Simulation summary

| Compound | Case | Method | Remark | Height above the topmost non-hydrogen atom of the adsorbate-free surface [Å] |
|---|---|---|---|---|
| hydroxylated m-HfO2(-111) with terminal and bridging OH coverages of 2.3 and 2.3 nm⁻² | Cl atom (in Cl4Ta; bonded to Ta, and to Hf of the surface; Cl-Ta 2.49 Å, Cl-surface Hf 2.59 Å) of the adsorbed product of the step O-H* + TaCl5 → O-TaCl4* + HCl, coverage 0.76 per nm² | r²SCAN+rVV10 | the product may have lower forms | 1.0 |
| pristine MgO (100) facet | O atom (bonded to Mo, and to Mg of the surface; O-Mo 1.72 Å, O-surface Mg 2.13 Å) of intact adsorbed MoO2Cl2, coverage 0.71 per nm² | r²SCAN+rVV10 | a bond of the surface opens | 2.2 |
| a-InGaZnO4 (6.9 OH/nm²) | F atom (bonded to Si; F-Si 1.63 Å; one of 2 alike) of intact adsorbed SiF4, coverage 0.86 per nm² | r²SCAN+rVV10 | one small patch, and a learned potential made the glass; the surface is metastable, as it has a lower form; a bond of the surface opens | 1.0 |
| bare AlN(10-10) | F atom (bonded to W; F-W 1.87 Å) of intact adsorbed WF6, coverage 1.08 per nm² | r²SCAN+rVV10 | partly dissociated, with a bond stretched by over 18%; at best metastable, as a reacted form is lower | 3.6 |